compound; space group; case; method; remark; result
HgCd3Zn4Te8; R3m; +2.4% shear strain between [0001] and [1-100]; DFT (PBEsol); -; "harmonic average of the effective mass of holes over crystal directions 0.122 m_0; strain energy 0.915 meV per atom; shear stress τ 0.390 GPa"
Pb3ZnS2Te2; P3m1; -; DFT (LDA); doubtful; harmonic average of the effective mass of holes over crystal directions 0.570 m_0
Mg3FeO4; Cmmm; -; r2SCAN+rVV10; not the ground state; "harmonic average of the effective mass of holes over crystal directions 4.947 m_0; largest atomic spin magnetic moment 3.505 μB"
LuAl2GaN4; Cmmm; -; revTPSS; -; harmonic average of the effective mass of holes over crystal directions 0.565 m_0
Pb2ZrO2Se2; I4/mmm; uniaxial strain ∥ [110]: +3%; DFT (PBEsol); -; "harmonic average of the effective mass of holes over crystal directions 0.270 m_0; strain energy 11.02 meV per atom; σ_uniaxial (tensile > 0) 5.761 GPa"
Ba2TlNbO6; R-3; +1.6% [0001] uniaxial strain, lateral dimensions fixed; DFT (PBEsol); doubtful; harmonic average of the effective mass of holes over crystal directions 0.784 m_0
InAl4P4As; Imm2; -; DFT (PBEsol); doubtful; harmonic average of the effective mass of holes over crystal directions 0.326 m_0
ordered GeS0.5Se1.5; Cm; -; r2SCAN+rVV10; -; harmonic average of the effective mass of holes over crystal directions 1.547 m_0
Nb2S5; Pnma; -; optB86b-vdW; doubtful; harmonic average of the effective mass of holes over crystal directions 1.350 m_0
Na3PS4; Pmn21; -; MS0; doubtful; harmonic average of the effective mass of holes over crystal directions 2.764 m_0
C14H24Pb2; C2/m; -; HSE06+D3; doubtful; harmonic average of the effective mass of holes over crystal directions 3.248 m_0
NaTlAu2I4; I222; -; DFT (r2SCAN); -; harmonic average of the effective mass of holes over crystal directions 0.921 m_0
C16H24B2P2; P-1; external pressure of 2 GPa; mBEEF; -; harmonic average of the effective mass of holes over crystal directions 1.773 m_0
CaF2; Fm-3m; -1% uniaxial strain along [111]; DFT (r2SCAN); -; "harmonic average of the effective mass of holes over crystal directions 1.983 m_0; strain energy 0.402 meV per atom; σ_uniaxial (tensile > 0) -0.958 GPa"
Cs2InSb; P21/m; -; DFT (r2SCAN); -; harmonic average of the effective mass of holes over crystal directions 1.249 m_0
Ga2TaSbO8; Cmmm; -; AK13; -; harmonic average of the effective mass of holes over crystal directions 1.919 m_0
LaOBr; P4/nmm; -; vdW-DF-cx; -; harmonic average of the effective mass of holes over crystal directions 0.720 m_0
BaCaMnO4; I4mm; uniaxial strain ∥ [001]: +1%; r2SCAN+rVV10; doubtful; harmonic average of the effective mass of holes over crystal directions 1.385 m_0
InAlO3; R3c; -0.5% biaxial strain in the (0001) plane; DFT (PBEsol); -; "harmonic average of the effective mass of holes over crystal directions 2.504 m_0; strain energy 0.740 meV per atom; half-trace of the in-plane stress tensor (compression negative) -2.352 GPa"
HfSn3S6Se2; C2; -; DFT (PBEsol); doubtful: the gap is so narrow that the bands may be inverted; harmonic average of the effective mass of holes over crystal directions 0.513 m_0
ordered Hg0.6Zn0.4S; I-4m2; uniaxial strain ∥ [001]: -0.5%; DFT (r2SCAN); -; "harmonic average of the effective mass of holes over crystal directions 0.203 m_0; strain energy 0.075 meV per atom; σ_uniaxial (tensile > 0) -0.190 GPa"
TlInB2O6; R-3; -1% isotropic strain within the (11-20) plane; DFT (PBEsol); -; "harmonic average of the effective mass of holes over crystal directions 1.375 m_0; strain energy 1.706 meV per atom; half-trace of the in-plane stress tensor (compression negative) -2.290 GPa"
SiCl3; R-3; shear strain of +2.25% between the [1-100] and [11-20] directions; r2SCAN+D3(BJ); doubtful; harmonic average of the effective mass of holes over crystal directions 2.321 m_0
C2H3As; Cmc21; -; vdW-DF-cx; -; harmonic average of the effective mass of holes over crystal directions 1.619 m_0
4H-GeC; P63mc; -3% uniaxial strain along [0001]; DFT (LDA); -; harmonic average of the effective mass of holes over crystal directions 0.398 m_0
Cs4HfO4; C2/m; -; N12; doubtful; harmonic average of the effective mass of holes over crystal directions 4.995 m_0
PbTl2MoWO8; R3m; -; mBJ; doubtful; harmonic average of the effective mass of holes over crystal directions 2.207 m_0
GeSi13; Cm; external pressure of 1.5 GPa; DFT (LDA); -; harmonic average of the effective mass of holes over crystal directions 0.219 m_0
CdIn4P4S; R3m; +1% biaxial strain in the (0001) plane; PBEsol+D3; -; harmonic average of the effective mass of holes over crystal directions 0.146 m_0
Pb4Mg2Se5Te; P-3m1; +1.2% isotropic strain within the (11-20) plane; DFT (r2SCAN); -; "harmonic average of the effective mass of holes over crystal directions 0.184 m_0; strain energy 2.246 meV per atom; half-trace of the in-plane stress tensor (compression negative) 1.074 GPa"
Ga6PAs5; C2; +1% uniaxial strain along [100]; DFT (PBEsol); -; "harmonic average of the effective mass of holes over crystal directions 0.090 m_0; strain energy 0.695 meV per atom; σ_uniaxial (tensile > 0) 1.005 GPa"
Ba2PbTe3; P-3m1; -; DFT (PBEsol); -; harmonic average of the effective mass of holes over crystal directions 0.465 m_0